Computed values

* AlNbBr8 (Cmcm): r²SCAN+rVV10 energy separation ΔE to the next valence band 0.07 eV